Calculated properties

## delafossite CuInO2 in R-3m, (10-10) surface, 3.8 Å film
PBEsol results
surface energy: 1.31 J/m2

## MgPb (100) in #51, 10.7 Å film
PBEsol results
surface energy: 0.45 J/m2

## PbSnSeTe (11-20) in #160, 8.7 Å film
PBE results
remark: doubtful: it includes the strain energy of another functional's geometry
surface energy: 0.22 J/m2

## wurtzite cadmium telluride (10-10) in #186, 16.2 Å film
PBE+D3 results
remark: doubtful: it includes the strain energy of another functional's geometry
surface energy: 0.37 J/m2

## WMoO5 (010) in #38, 7.5 Å film
vdW-DF2 results
remark: doubtful: it includes the strain energy of another functional's geometry
surface energy: 0.74 J/m2

## B20 nickel monosilicide (001), 11.3 Å film
PBE results
surface energy: 0.82 J/m2

## VNbN2 in Cmc21, (110) surface, 11.8 Å film
PBEsol results
surface energy: 3.29 J/m2

## TiHfCN (11-20) in #160, 6.3 Å film
PBEsol results
remark: doubtful: it includes the strain energy of another functional's geometry
surface energy: 3.36 J/m2

## chalcopyrite silver gallium sulfide (110), 8.2 Å film
PET-OMat-S+D3(BJ) (machine-learned potential) results
surface energy: 0.58 J/m2

## NbAsP (100) in #12, 7.9 Å film
PET-OMAD-S (machine-learned potential) results
surface energy: 2.20 J/m2

## NiCu (100) in #12, 12.1 Å film
revPBE results
remark: doubtful: it includes the strain energy of another functional's geometry
surface energy: 1.69 J/m2

## CdZnTe2 in R3m, (11-20) surface, 9.0 Å film
PET-MAD-S 1.6 (machine-learned potential) results
surface energy: 0.28 J/m2